DFT results

non-crystalline Ga-Zn oxide of metal composition Ga:Zn = 5:1, O atom (bonded to 2 Ga and 1 Zn; 3.17 Å from the defect) at interstitial H (charge +1; as a hydroxyl; nearest metals Ga at 2.4 Å, Ga at 2.5 Å, Ga at 2.5 Å, Zn at 3.0 Å and Ga at 3.1 Å)
functional: LAK on r²SCAN geometries
remark: such values missed their lab check; a learned potential made the glass; the sign means little, as η is near 1
oxygen-17 quadrupolar coupling C_Q: 4.26 MHz

amorphous In-Ga-Zn oxide (In:Ga:Zn = 1:1:4), O atom (bonded to 1 In, 2 Ga and 1 Zn; 3.44 Å from the defect) at interstitial H (charge +1; as a hydroxyl; nearest metals Zn at 2.4 Å, Ga at 2.4 Å, Zn at 2.6 Å, In at 2.7 Å and Ga at 2.8 Å)
functional: LAK on r²SCAN geometries
remark: such values missed their lab check; a learned potential made the glass; includes a lasting rearrangement of the glass
oxygen-17 quadrupolar coupling C_Q: 1.88 MHz

am-InGaZnO4, O atom (bonded to 2 In and 1 Zn; to 2 In and 2 Ga without the defect; 3.24 Å from the defect) at an O vacancy holding one H (charge -1; as H on metal; the missing O was bonded to 1 In and 2 Ga; nearest metals Ga at 1.7 Å, Ga at 1.8 Å, In at 2.4 Å, Zn at 2.8 Å and Zn at 3.2 Å)
functional: HSE06 on r²SCAN geometries
remark: such values missed their lab check; a learned potential made the glass; metals trap two of the electrons, and in HSE06 such forms are almost never as stable as charge +1
oxygen-17 quadrupolar coupling C_Q: -3.63 MHz

non-crystalline In-Ga oxide of metal composition In:Ga = 1:2, O atom (bonded to 2 In and 1 Ga; to 2 In and 2 Ga without the defect; 3.14 Å from the defect) at interstitial H (charge -1; as H on metal; nearest metals Ga at 1.6 Å, In at 1.9 Å, Ga at 2.9 Å, Ga at 3.3 Å and In at 3.6 Å)
functional: r2SCAN meta-GGA
remark: such values missed their lab check; a learned potential made the glass; usually not the lowest form at this charge
oxygen-17 quadrupolar coupling C_Q: 5.05 MHz
EFG asymmetry parameter η: 0.31